Calculated properties

r²SCAN gives P42/nmc-phase HfO2 whose cation sites are 12.5% Y and whose O sites are 3.12% vacant, the vacancies compensating the dopant (film constrained in plane to the (001) net of the polar phase, biaxially strained by -2%, own lowest-energy orientation, alloy modeled by one Hf28Y4O62 SQS) (remark: not checked against measurements; the tetragonal cell is distorted, and is tetragonal only on average) a direction-averaged optical permittivity of 4.61.

HISS + one-dimensional multiphonon theory with HSE06 coupling predicts that a Ti monovacancy (V(Ti)) in anatase TiO2 (μ_tot(q = 0) = 2 μB, μ_tot(q = -1) = 1 μB, q = -1 in a metastable atomic configuration) (remark: one charge is never the lowest (negative U); such values missed their lab check badly, and real capture can be far faster) has a σn(T = 300 K) for direct multiphonon capture of an electron at a defect of charge 0 of 9.1e-16 cm².

ωB97X-D3(BJ) predicts that the gas-phase protolysis Sc(Me-amd)Cp2 + N2H4 → Sc(Me-amd)(NH2NH)Cp + CpH (Me-amd: N,N'-dimethylacetamidinate) has a 298 K reaction entropy at 1 bar of 12.0 J/(mol K) and a ΔZPE of reaction of -6.0 kJ mol⁻¹.

r2SCAN on HSE06 geometries predicts that a Si antisite on the C site complexed with a substitutional vanadium impurity at the Si site in 4H-SiC (4H polytype, charge +2, spin 1/2, on the hexagonal site of C and the hexagonal site of Si, about Cs symmetry, nucleus: Si with 3 C at 1.77 to 1.92 Å and 1 V at 2.17 Å, 2.17 Å from the atom with the most spin, mean of 3 alike) (remark: the isotropic part lacks core polarization) has a ²⁹Si Fermi contact term of 40.9 MHz and an anisotropic ²⁹Si hyperfine constant b (A∥ = a + 2b) of 3.99 MHz.

r²SCAN gives N on C's site next to N on C's site in C (Fd-3m) (charge +1, D3d symmetry, atom: one of the defect's two N, with 3 C as neighbours) a highest local vibrational mode (LVM) frequency with only this atom allowed to move of 929 1/cm, an Einstein-oscillator wavenumber ν̃_E for one atom vibrating along its second-stiffest axis in an otherwise rigid lattice of 926 1/cm and an Einstein wavenumber along the softest principal axis (all other atoms fixed) of 769 1/cm.

G0W0@ωB97X-D3(BJ)//ωB97X-D3(BJ) gives gaseous WCl5(OH2) (name: aquapentachlorotungsten) (remark: not checked against measurements) a binding energy of the occupied level numbered 7 from the HOMO, degenerate sets counted once of 12.9 eV, a binding energy of the occupied level numbered 8 from the HOMO, degenerate sets counted once of 13.0 eV, a binding energy of the occupied level numbered 9 from the HOMO, degenerate sets counted once of 13.1 eV, a binding energy of the occupied level numbered 10 from the HOMO, degenerate sets counted once of 13.4 eV, a binding energy of the occupied level numbered 11 from the HOMO, degenerate sets counted once of 13.8 eV and a binding energy of the occupied level numbered 12 from the HOMO, degenerate sets counted once of 13.8 eV.

r²SCAN predicts that an NbOI2-type monolayer of TaOClBr (Cl above, Br below) (relaxed from a polar start) (remark: not checked against measurements; it has no polar well) has a lattice constant along the metal-oxygen chain axis of 3.841 Å, a halogen-bridged-axis lattice constant of 6.818 Å, a geometric thickness (between the outermost planes of atomic centers) of 4.08 Å, a dimerization, long minus short halogen-bridged metal–metal distance of 0.952 Å and a vacuum-to-vacuum electrostatic potential step (top minus bottom) of -0.437 V.

r2SCAN + T-matrix and Boltzmann transport predicts that a substitutional Cl impurity at the Sb site (Cl(Sb)) in zinc blende GaSb (q = +2, defect density 1×10²⁰ cm⁻³, without phonon-carrier scattering) (remark: this method missed its lab check on dopants that give free carriers; the defect's scattering is probably a little low; rough, as an atom is too loosely held to be harmonic) has a ⟨τph-def⁻¹⟩ at 0.5 THz (IFC perturbation only) of 3.5 ns⁻¹, a ⟨τph-def⁻¹⟩ at 1 THz (IFC perturbation only) of 110 ns⁻¹, a ⟨τph-def⁻¹⟩ at 1.5 THz (IFC perturbation only) of 51 ns⁻¹, a ⟨τph-def⁻¹⟩ at 2 THz (IFC perturbation only) of 55 ns⁻¹ and a ⟨τph-def⁻¹⟩ at 3 THz (IFC perturbation only) of 55 ns⁻¹.

r2SCAN+rVV10//rev-vdW-DF2 predicts that cyclo[CCHCHCHCHCH] ligand loss from Ti(cyclo[CCHCHCHCHCH])(C6H6)* to give Ti(C6H6)* and cyclo[CCHCHCHCHCH]* on Si/Ti-terminated Ti5Si3(0001) (remark: this method puts whole depositions too far uphill; run without spin, with rev-vdW-DF2's change with spin added; the program warned about an electronic state) has a reaction energy for separately adsorbed reactants and products of 0.27 eV.

RPBE//rev-vdW-DF2 predicts that the dissociation of adsorbed Si2Cl6 into adsorbed SiCl2SiCl3 and adsorbed Cl on the Si-terminated (011) surface of PtSi (b < a < c setting) precovered with 17.7 Pt per nm² (surface cell area 1.58 nm²) has an ETS relative to the gas-phase reactant of 0.92 eV.

rev-vdW-DF2 gives the reaction SiCH2CHCH2* → CH2CHCH2* + Si* on Ni/Si-terminated NiSi(010) (axes b < a < c) (remark: not checked against measurements) a reaction energy for separately adsorbed reactants and products of -0.09 eV.

r2SCAN+rVV10 gives a top Cu atom (originally bonded to 3 Br) on CuBr(110) (1.78 nm² cell) (remark: the whole slab distorted, so it may not be the real surface) a Bader partial charge on the copper atom of 0.51 e and a shortest bond distance from the Cu atom to the surface of 2.36 Å.

binary-encounter-Bethe (BEB) theory on G0W0 levels//ωB97X-D3(BJ) predicts that gaseous InMe2(SH) (name: dimethyl(sulfanyl)indium) (remark: not checked against measurements) has a total electron-impact ionization cross section Q_ion(10 eV) of 0.195 Å², a total electron-impact ionization cross section Q_ion(12 eV) of 1.23 Å², a total electron-impact ionization cross section Q_ion(15 eV) of 3.11 Å², a total electron-impact ionization cross section Q_ion(20 eV) of 6.69 Å², a total electron-impact ionization cross section Q_ion(30 eV) of 11.4 Å² and a total electron-impact ionization cross section Q_ion(50 eV) of 14.9 Å².

DD-r2SCAN predicts that a substitutional Al impurity at the Zr site complexed with a substitutional C impurity at the O site (Al(Zr)–C(O)) in monoclinic ZrO2 (P21/c) (ground-state structure at each charge state q) (remark: not checked against measurements) has a trace of the relaxation volume tensor for q = +3, EF at the VBM of 1.1 Å3, a charge-state +3 relaxation volume, Fermi level pinned to the conduction band edge of 2.0 Å3, a biaxial strain coefficient of the formation energy ((001) plane, tensile strain positive) in charge state +3, Fermi energy at the valence-band maximum of -59 meV/% and a dE^f/dε under [100] uniaxial tension, charge state +3, EF = EV of 24 meV/%.

B3LYP-D4/C-PCM gives TS3, aqueous H2O2 attack on the Zr-O bond of Zr(OH)3-OZr(OH)3 (ZrO2 cluster), O-O bond of H2O2 retained (3 further explicit waters, etchant at 1 mol/L, a path on which the metal first binds the new group; at this point: Zr-O forms, Zr-O breaks and H transfer) a distance between the central Zr and the leaving O of 2.906 Å, a magnitude of the imaginary frequency ν‡ of 84 1/cm, a forming Zr–O bond distance of 2.315 Å and a bond angle between the attacking and departing groups of 55 °.

LDA on r2SCAN+rVV10 geometries gives La on the Hf sublattice paired with a missing O atom at the 180° ferroelectric domain wall on (110) in polar orthorhombic (Pca2₁) Hf0.5Zr0.5O2 (tetragonal displacement pattern reversed, zero shift between polar layers, layered cation ordering alternating along the c axis, defect pair with q = +1 at (0, 0, 0) and (0.25, -0.25, -0.25) in nonpolar parent coordinates, O site of coordination number 3, areal pair density 1/(74 Å²) on the wall) (remark: not checked against measurements; the defect changes its form as the wall passes; a layer can be half reversed, so the wall's places are only nominal; the wall slides freely from some places; the wall is held partway through a step, so it depends on the defects' spacing; uncorrected for its images' field, which can attract the wall) a defect–wall interaction energy, with attraction counted as positive of 0.647 eV.